Computed values

Within TM, Hg2SeTe (space group P-4m2) (P-4m2 order with 67% unlike pairs) (remark: doubtful: it includes the strain energy of another functional's geometry) is found to have a relative energy taking the P-4m2 atomic ordering with 33% unlike-species pairs as zero of 2.720 meV per atom.